Calculated properties

With r²SCAN, we obtain for NiRuIr6 intermetallic (P4/mmm) a mean Bader basin volume (Ni) of 9.6 Å³, a mean Bader basin volume (Ru) of 12.2 Å³ and a mean Bader basin volume (Ir) of 14.7 Å³.
Calculations on SrAc3Fe4O12 (Amm2) with r2SCAN+U yield a states at the Fermi level per eV per atom of its element (Sr 4d) of 0.002, a states at the Fermi level per eV per atom of its element (Fe 3d) of 0.12, a states at the Fermi level per eV per atom of its element (Ac 6d) of 0.002, a states at the Fermi level per eV per atom of its element (Ac 5f) of 0.004 and a states at the Fermi level per eV per atom of its element (O 2p) of 0.12.
Calculations on Ba6Sr2NiRh intermetallic (Fm-3m) with r²SCAN yield a field gradient Vzz (Rh) of 0.00 ×10²¹ V/m².
With r2SCAN+rVV10, we obtain for the lead cadmium uranium sulfide Pb2CdUS6 (R3) a hole mass (in the ab plane) of 2.7 m_e and a hole mass (along c) of 12 m_e.